DFT results

formula  symmetry  system  theory  remark  result
gaseous Pd(OH)⁺  -  triplet, cation of: hydroxopalladium  ωB97M-V//ωB97X-D3(BJ)  the singlet is spin-contaminated, so the true gap is probably about twice this  Eel(S = 0) − Eel(S = 1) 0.21 eV
H2/β-Si3N4(0001) adsorption system with site densities of 6.0 per nm² for OH and 6.0 per nm² for NH  -  intact molecule, surface coverage 0.67 nm^-2  RPBE-D3//r²SCAN+rVV10  not checked against measurements; the surface is metastable, as it has a lower form  Ead (negative values indicate attraction to the surface) -0.09 eV
2×1 reconstruction of the clean Si(001) surface  -  reaction SiHCl3(g) → SiCl3* + H* (dissociative adsorption) at neighbouring atoms of two dimers in one row (bare Ge and bare Ge), surface cell area 2.36 nm²  RPBE//r²SCAN+rVV10  not checked against measurements; a state with two lone dangling bonds may have a lower, spin-polarized form  reaction energy from separated reactants to product -0.55 eV
Si  -  interstitial Y (Y_i), charge +2, spin 1/2, about C3v symmetry, nucleus: Si with 4 Si at 2.35 Å, 5.99 Å from the atom with the most spin, mean of 3 alike  r²SCAN on HSE06 geometries  -  Voronoi spin population of the atom 0.007 electrons
low-density a-InGaZnO4 model with ρ = 5.53 g·cm⁻³  -  Zn atom (bonded to 5 O at 1.94 to 2.29 Å), undefected host, quenched structure no. 1  HSE06 on r²SCAN geometries  such values missed their lab check; a learned potential made the glass; the sign means little, as η is near 1  QCC C_Q for Zn-67 15.4 MHz
Sn-O bond breaking by OH⁻(aq) in SnO2 modeled as a Sn(OH)3-OSn(OH)3 cluster  -  3 additional explicit water molecules, 1 M etchant, hydrolysis  ωB97M-V/SMD//B3LYP-D4  this method missed its lab check; includes the metal's uptake of water; the metal may hold too few waters; forms with a further bridge, which can be much lower, were left out  ΔEel(separated reactants → reactant complex) -225.1 kJ mol⁻¹; Eel(TS) − ΣE_el(isolated reactants) for Sn–O cleavage -185.1 kJ mol⁻¹; electronic energy of the exit-channel complex relative to the separated-reactant asymptote -190.1 kJ mol⁻¹
hydroxylated (-111)-oriented monoclinic HfO2 surface with 2.3 × 10¹⁴ terminal and 2.3 × 10¹⁴ bridging OH per cm²  -  band of the O-H stretch of OH bonded to two Hf (the lower in wavenumber of 2 such; one mode per cell) at the reacting site after the step O-HfCl3* + H2O → O-HfCl2(OH)* + HCl (earlier: HfCl4 binds at O-H and loses Cl as HCl), 1.3 nm² supercell  rev-vdW-DF2  not checked against measurements; the product may have lower forms  per-cell infrared absorption intensity for light polarized normal to the surface 0.6 km/mol
HfCl4 adsorbed on germanium (100)-(2×1) terminated with one Cl per dimer atom  -  intact molecule, surface coverage 0.78 nm^-2  RPA@PBEsol//r²SCAN+rVV10  not checked against measurements  Ead (negative values indicate attraction to the surface) -0.32 eV
a 2-atom Co cluster on monolayer MoSe2  -  unreacted with the surface  PBEsol  the same calculation in r2SCAN+rVV10 missed its lab check; an atom lies within the surface; rests on an intact structure that is metastable against reacting with the surface; the flat form isn't level  energy of the heaped or upright form less the flat-lying form 1.03 eV
palladium silicide (PdSi)  No. 62  exchange of a host Si atom with a neighboring Si vacancy, jump vector (0, -1, 0) in fractional coordinates, jump length 3.45 Å  PBEsol  not checked against measurements; the jump passes through an intermediate minimum  activation barrier for the jump 1.02 eV
β-ZrF4(100) surface  -  reaction Zr* + 4 F* + 4 Si(CH3)3(OCH3)(g) → Zr vacancy + Zr(OCH3)4(g) + 4 SiF(CH3)3(g) at a top Zr atom (originally bonded to 6 F), surface unit cell of 1.54 nm²  rev-vdW-DF2//r²SCAN+rVV10  r2SCAN+rVV10 missed its lab check on which materials etch  overall reaction energy, normalised to the number of atoms removed 2.37 eV
gaseous trimethyl(trimethylphosphine)gold (AuMe3(PMe3))  -  Au atom (bonded to 3 C and P), isolated molecule  RPBE ΔSCF on r²SCAN+rVV10 geometries  its lab check passed, but lacked some of these elements; its calibration, in a metal, may not carry over; less sure for a transition metal in a compound  binding energy Eb of the gold 4f7/2 level with respect to the vacuum level on a scale anchored to one measured peak 90.78 eV
amorphous In-Ga-Zn oxide (In:Ga:Zn = 1:3:6)  -  Zn atom (bonded to 4 O; 3.70 Å from the defect) at interstitial H (charge -1; as a hydroxyl; nearest metals Zn at 2.4 Å, Zn at 2.5 Å, Zn at 2.6 Å, Ga at 2.6 Å and Zn at 3.0 Å)  HSE06 on r²SCAN geometries  such values missed their lab check; a learned potential made the glass; metals trap two of the electrons, and in HSE06 such forms are almost never as stable as charge +1; includes a lasting rearrangement of the glass  QCC C_Q for Zn-67 -14.5 MHz
gaseous antimony tribromide (SbBr3)  -  Br atom (bonded to Sb; one of 3 alike), single molecule in vacuum  PBEsol ΔSCF on r²SCAN+rVV10 geometries  its lab check passed, but lacked some of these elements  binding energy Eb of the bromine 3d5/2 level with respect to the vacuum level on a scale anchored to one measured peak 75.86 eV; Br 3d5/2 binding energy shift relative to Br bonded to H in gas-phase HBr -1.50 eV
a single W adatom at an A step (with a square microfacet) of Ru(0001)  -  -  PBEsol  the adatom is metastable, as it's lower once it enters or rearranges the surface  first-neighbor distance to Ru at the foot of the step 2.40 Å; Bader charge at the step's foot 0.56 e; size of the Hirshfeld local spin moment at the step foot 0.00 Bohr magnetons
the reaction Mo(Cp)* + O* → Mo* + cyclo[CH(O)CHCHCHCH]* on Mo(321)  -  -  harmonic transition-state theory on r²SCAN+rVV10//rev-vdW-DF2  the same calculation in rev-vdW-DF2 missed its lab check on barriers; only an estimate, as no saddle converged  log₁₀(k1/s⁻¹), forward step, per site with θ = 1 for each adsorbed reactant, T = 200 °C -14.9; log₁₀(k1/s⁻¹), forward step, per site with θ = 1 for each adsorbed reactant, T = 300 °C -9.8; log₁₀(k1/s⁻¹), forward step, per site with θ = 1 for each adsorbed reactant, T = 400 °C -6.3; log10 kb (s⁻¹ per site, unit coverages) at 300 °C 7.6
Mg-Au-Ga compound MgAu2Ga  No. 194  -  LAK  not checked against measurements  ρλ along the a axis at constant λ 11.5 ×10⁻¹⁶ Ω m²; product of bulk resistivity and electron mean free path for current along c, with constant mean free path 25.9 ×10⁻¹⁶ Ω m²; orientation-averaged ρ₀λ figure of merit in the constant-mean-free-path approximation 14.1 ×10⁻¹⁶ Ω m²
yttrium platinum silicide (YPtSi)  No. 62  crystal structure from r2SCAN, cell edges b, a, c in order of increasing length  r²SCAN + SOC + Boltzmann transport with a constant mean free path  not checked against measurements  transverse orbital magnetoresistance Δρ/ρ at Bλ = 100 T nm (averaged over three axes) 2.9 %; transverse orbital magnetoresistance Δρ/ρ at Bλ = 1000 T nm (averaged over three axes) 79 %; three-axis-averaged longitudinal orbital magnetoresistance at Bλ = 100 T·nm 1.2 %; three-axis-averaged longitudinal orbital magnetoresistance at Bλ = 1000 T·nm 19 %
tetragonal (P42/nmc) ZrO2 co-doped with Y on 3.12% and Sc on 3.12% of the cation sites, with compensating vacancies on 1.56% of the O sites  -  cell and ions relaxed to zero stress, single Zr30YScO63 SQS cell  r²SCAN+rVV10  -  ⟨Z*⟩ of Y 4.00 e; ⟨Z*⟩ of Zr 5.43 e; ⟨Z*⟩ of Sc 3.92 e; ⟨Z*⟩ of O -2.71 e
Rh self-adatom on fcc Rh(100)  -  unreconstructed surface  r²SCAN + transition-state theory with r²SCAN vibrations  this method missed its lab check; may include the magnetism of the slab's underside; uses lower magnetic states in which it wasn't relaxed  base-10 logarithm of the defect diffusion coefficient (cm²/s) at 300 °C -10.8; log10[δs Ds (cm³/s)] at T = 100 °C -32.2; log10[δs Ds (cm³/s)] at T = 300 °C -24.4; log10[δs Ds (cm³/s)] at T = 400 °C -22.3
third transition state in the aqueous oxidation of the Si-Si bond of SiH2F-SiH3 (a cluster model of silicon) by HO2⁻  -  3 further explicit waters, etchant at 1 mol/L, multistep oxidation; at this point: Si-O forms, Si-Si breaks and O-O breaks  ωB97M-V/SMD//B3LYP-D4  -  Si-Si WBO (bond to leaving group) 0.70; net atomic charge of the silicon centre from intrinsic atomic orbitals 1.08 e; IAO-derived partial atomic charge on the Si being displaced 0.27 e
amorphous In-Ga-Zn-O (In:Ga:Zn = 3:1:2)  -  H atom (neighbours Zn at 1.73 Å (which has 4 O), In at 1.87 Å (5 O); nearest O at 2.36 and 2.39 Å) at interstitial H (charge 0; as H on metal; nearest metals Zn at 1.7 Å, In at 1.9 Å, In at 2.8 Å, Zn at 2.9 Å and Zn at 3.0 Å)  LAK on r²SCAN geometries  a learned potential made the glass; the structure isn't a minimum in HSE06; this form is never the stable one in HSE06  Ns↑ − Ns↓ in the atom's PAW sphere 0.089 electrons
aqueous cleavage of the Si-O bond of Si(C3H7)(OH)2-OSiH3 (a cluster model of a low-k film or a silane's monolayer) by F⁻  -  associative pathway, 3 additional explicit waters, etchant concentration 1 mol/L  ωB97M-V/SMD//B3LYP-D4  this method missed its lab check  free energy of activation ΔG_act (25 °C, max. rise from reactants or any prior minimum) 65.8 kJ mol⁻¹; log₁₀(k_TST/s⁻¹) per bond (25 °C, [etchant] = 1 M) 1.3; base-10 logarithm of the second-order rate constant per bond in L/(mol·s) from the Eyring equation at 25 °C and infinite dilution 1.3
In-As bond breaking by HF2⁻(aq) in InAs modeled as an In(OH)2(H2O)-AsH2 cluster  -  3 additional explicit water molecules, 1 M etchant, pathway in which the metal first binds the incoming group  r²SCAN-D4/SMD//B3LYP-D4  this method missed its lab check; the change with temperature is unreliable; the metal has fewer neighbors than in many solids, so may react far more easily than its film; the metal may hold too few waters; ωB97M-V's barriers on metals are below measured ones  log₁₀(k_TST/s⁻¹) per bond (80 °C, [etchant] = 1 M) -0.6